crystal; space group; case; theory; remark; result
non-polar orthorhombic HfO2 (space group Pbcn) co-doped with 3.12 cat.% Mg and 3.12 cat.% W; -; no applied stress, one SQS realization with cell contents Hf30MgWO64; r2SCAN+rVV10; -; "effective coordination number of Mg 5.9; mean bond length of Mg 2.105 Å; effective coordination number of Hf 5.8; mean bond length of Hf 2.077 Å; effective coordination number of W 5.7; mean bond length of W 1.914 Å"
CaO; Fm-3m; [111] tensile deformation with full transverse and shear relaxation; HSE06 on r2SCAN geometries; "past the first instability in r2SCAN; on a coarse k-mesh that may miss the band edges"; band gap (at r2SCAN's highest stress) 1.20 eV
sinoite (Si2N2O); -; Co_{i} diffusion, path: the lowest for long-range travel along one line, charge +1; r2SCAN; "a rival form or path lies close; the supercell may bias an open shell's anisotropy; not checked against measurements"; "slope of the migration barrier with tensile biaxial strain in the (001) plane -105 meV/%; slope of the migration barrier with tensile strain under uniaxial stress along [100] -11 meV/%"
ZnO; -; Tc substituting for Zn, charge +1, spin 2, about Cs symmetry, nucleus: Tc with 5 O at 2.05 to 2.19 Å, part of the defect and with the most spin; r2SCAN on HSE06 geometries; not checked against measurements; quadrupole coupling eQVzz/h of ⁹⁹Tc -21.4 MHz
Mg on Ga's site with added H near the interface of amorphous Al2O3 on β-Ga2O3(-201); -; 2.2 Å into the β-Ga2O3 from interface 1; HISS; "one site in one model; its depth differs with its charge; not checked against measurements"; passivation reaction energy (negative if exothermic) exchanging atoms with H2 molecules (Fermi level at mid-gap of β-Ga2O3) -1.74 eV
gas-phase formation of SiH2ClCH3 and AlH2(CH3) from SiHCl(CH3)2 and AlH3 via ligand exchange; -; -; transition-state theory with Eckart tunneling on PW6B95-D3(BJ)//ωB97X-D3(BJ); not checked against measurements; "log10 of the rate constant in cm³ molecule⁻¹ s⁻¹ (100 °C, high-pressure limit) -24.4; log10 of the rate constant in cm³ molecule⁻¹ s⁻¹ (200 °C, high-pressure limit) -22.2; log10 of the rate constant in cm³ molecule⁻¹ s⁻¹ (300 °C, high-pressure limit) -20.8; log10 of the rate constant in cm³ molecule⁻¹ s⁻¹ (400 °C, high-pressure limit) -19.8"
outward diffusion of O at the Si/Ti-terminated C54-TiSi2(131) surface; -; axes a < b < c, 1.4 O atoms/nm², from its most stable site up to 2.15 Å deep to that on the surface; BEEF-vdW + harmonic transition-state theory on rescaled rev-vdW-DF2 geometries and vibrations; "not checked against measurements; run without spin, though it may be magnetic"; "log10 of the rate constant in s⁻¹ (200 °C) 12.0; log10 of the rate constant in s⁻¹ (300 °C) 12.2; log10 of the rate constant in s⁻¹ (400 °C) 12.3"
saddle point for the gas-phase SiBr4 + BCl3 → SiBr3Cl + BBrCl2 ligand-exchange reaction; -; singlet-state reaction; ωB97X-D3(BJ); -; "magnitude of the imaginary frequency 70 cm-1; total Hirshfeld charge on the first reactant's atoms 0.10 e"
Si0.5Ge0.5(100) with OH and H coadsorbed at the Si and Ge sites, respectively, of every dimer, on alternate sides of the row; -; "Cl atom (bonded to Al; one of 3 alike) of intact adsorbed AlCl3, at a coverage of 0.82/nm²"; r2SCAN ΔSCF on r2SCAN+rVV10 geometries; "its lab check passed, but had no case like this; one random arrangement of the alloy"; core-level Cl 2p3/2 binding energy (from the vacuum level of the adsorbate-free surface, calibrated to one measured line) 203.84 eV
the reaction HCOOH* → HCO* + OH* on Ru(10-15) precovered with 1.8 acac per nm²; -; 1.69 nm² cell, acac: acetylacetonate; harmonic transition-state theory on RPBE//rev-vdW-DF2; any barrier to entering the layer is left out; log10 of the reaction probability per collision from the gas (300 °C, if the layer doesn't block it) -5.2
amorphous indium-gallium oxide (1:5 In:Ga); -; "O atom (bonded to 3 Ga; 3.65 Å from the defect) at an O vacancy (charge 0; the missing O was bonded to 1 In and 2 Ga; nearest metals Ga at 1.6 Å, Ga at 2.1 Å, In at 2.2 Å, Ga at 3.0 Å and Ga at 3.3 Å)"; LAK on r2SCAN geometries; "such values missed their lab check; a learned potential made the glass"; quadrupole coupling C_Q of ¹⁷O 4.34 MHz
amorphous HfO2 with 6.7 F per nm²; -; "surface Hf atom (bonded to 5 O and F, and to O of the adsorbate; 3.3 Å below the adsorbate-free surface's top heavy atom) beside reacted HCOOH (split into CHO2 (on Hf) and H (on O)), coverage 0.84 per nm²"; r2SCAN ΔSCF on r2SCAN+rVV10 geometries; "its lab check passed, but had no case like this; one small patch, and a learned potential made the glass; the surface is metastable, as it has a lower form; other products may be lower; less sure for a transition metal in a compound"; "core-level Hf 4f7/2 binding-energy shift (relative to the substrate's own line) 0.65 eV; initial-state part of the Hf 4f7/2 shift (relative to the substrate's own line) 0.52 eV; final-state (screening) part of the Hf 4f7/2 shift (relative to the substrate's own line) 0.13 eV"
ordered AlSb0.75As0.25; P-43m; point defect Ge_{Al}, ordered alloy; HSE06; "a lower state may be missing; a further charge may be stable; this method missed its lab check"; highest stable charge 1 e
perovskite BaTiO3 with 1 La for Ba and 1 N for O in 8 formula units; -; lowest arrangement found, stress-free, space group Cm; PBEsol; not checked against measurements; "lowest zone-center optical phonon (40-atom cell, no LO-TO splitting) 70 cm-1; highest zone-center optical phonon (40-atom cell, no LO-TO splitting) 818 cm-1"
a single Bi adatom on bare cubic TaN(100), distorted; -; -; transition-state theory on RPBE with rev-vdW-DF2's prefactor; "the same calculation in r2SCAN+rVV10 missed its lab check on barriers; a soft, vacancy-free slab, unlike the real crystal"; "rate per path of hopping in the easiest direction (25 °C) 1.2e+07 s⁻¹; rate per path of hopping in the easiest direction (100 °C) 1.1e+08 s⁻¹; rate per path of hopping in the easiest direction (250 °C) 1.5e+09 s⁻¹; rate per path of hopping in the easiest direction (400 °C) 6.2e+09 s⁻¹"
InGaZnO4; P2/m; Sn on Ga's site next to a vacancy of Zn, with its cations ordered, net spin 1 μB at charge +2 and 0 μB at charge +1; HSE06; "one charge is never the lowest (negative U); the carrier changes its orbital on the way; from an extrapolated curve; such barriers missed their lab check, and real ones can be far lower"; classical capture barrier from the configuration-coordinate curves (hole capture at charge +1) 0.02 eV
AlH2I(ads) → AlH2(ads) + I(ads) on Al/Cu-terminated θ-CuAl2(101); -; -; harmonic transition-state theory on optB88-vdW//rev-vdW-DF2; "the same calculation in rev-vdW-DF2 missed its lab check on barriers; the saddle has no imaginary mode on a rigid slab"; "log10 of the forward rate constant in s⁻¹ (200 °C) 12.7; log10 of the forward rate constant in s⁻¹ (300 °C) 12.8; log10 of the forward rate constant in s⁻¹ (400 °C) 12.8; log10 of the backward rate constant in s⁻¹ (300 °C, per site at unit coverages) 11.1; log10 of the reaction probability per collision from the gas (300 °C) 0.0"
cubic ZnS (F-43m) with Br on 6.25% of the S sites (1.6×10²¹ cm⁻³); -; periodic array of neutral dopants, at the undoped r2SCAN lattice, no spin-orbit coupling; TASK on r2SCAN geometries; "the same calculation in HSE06 missed its lab check; the sampled k-points may miss some valleys"; "rise of the absorption edge (undoped host with as many electrons in jellium) 1.027 eV; optical effective mass (undoped host with as many electrons in jellium) 0.485 m_e; unscreened plasma energy (undoped host with as many electrons in jellium) 2.13 eV"
2H-phase WSe2 (P63/mmc) with 6.25% substitution of Sb for Se (dopant density 2.0×10²¹ cm⁻³); -; bulk layered material, ordered neutral dopants, lattice constants fixed at pristine r2SCAN+rVV10 values, SOC neglected; LAK on r2SCAN+rVV10 geometries; not checked against measurements; "energy of the conduction valley at 0.25 of the way from K to H relative to the band edge (undoped host) 0.263 eV; change on doping in the energy of the conduction valley at 0.25 of the way from K to H relative to the band edge 0.045 eV; depth of the valence valley at K below the valence band edge (undoped host) 0.223 eV"
amorphous gallium-zinc oxide (5:1 Ga:Zn); -; "O atom (bonded to 2 Ga and 1 Zn; 3.13 Å from the defect) at an O vacancy (charge +2; the missing O was bonded to 3 Ga and 1 Zn; nearest metals Zn at 2.3 Å, Ga at 2.4 Å, Ga at 2.5 Å, Ga at 2.6 Å and Ga at 3.2 Å)"; HSE06 on r2SCAN geometries; "such values missed their lab check; a learned potential made the glass; includes a lasting rearrangement of the glass"; quadrupole coupling C_Q of ¹⁷O 5.96 MHz
Ti(NMe2)4 adsorbed on fluorinated anatase TiO2(101), with 5.2 terminal F and 5.2 bridging F per nm²; -; undissociated, 0.86 molecules/nm²; r2SCAN+rVV10; the gap nearly closes, so it's sensitive to the cell and method; "net Bader charge on the adsorbate 0.96 e; vacuum level shift on adsorption -2.62 eV; magnitude of the adsorbate's Hirshfeld spin moment 0.97 μB"
interstitial H near the interface of HfSiO4 on Si(001); -; 0.2 Å into the amorphous HfSiO4 from interface 2, the lower (001) face of Si against HfSiO4, bonded to 2 Si at charge +1, bonded to 1 Si at charge -1, Fermi level at the VBM of Si, against H2 molecules; HSE06; "one site in one model; not checked against measurements"; "formation energy (charge +1) 0.16 eV; formation energy (charge 0) 0.64 eV; formation energy (charge -1) 1.35 eV"
adsorbed CHOH on Ir(111) with preadsorbed CO at 7.8 per nm²; -; surface cell area 1.03 nm²; optB88-vdW//rev-vdW-DF2; "the same calculation in rev-vdW-DF2 missed its lab check on clean surfaces; the layer rearranges into a higher form than its reference, and a lower one may exist"; "formation energy (against CH4(g), H2O(g) and H2(g)) 1.44 eV; change in adsorption energy from the clean surface (positive if weaker) 0.53 eV"
amorphous SiO2 with one OH group to six Si (modelled as Si36O75H6); -; reaction Si-O + HBr → Si-Br + H-O of one molecule with one Si-O bond, at one 1.61 Å bond picked as typical, with the attacked Si bonded to 4 O, and the leaving O to 2 Si at an angle of 170° to the bond, with the molecule beside it, before it reacts; r2SCAN+rVV10; the glass is a bond-switching model; "Bader charge of the attacked Si 3.27 e; Bader charge of the leaving O -1.64 e; Bader charge of the molecule's Br -0.11 e; Bader charge of the transferred H 0.15 e"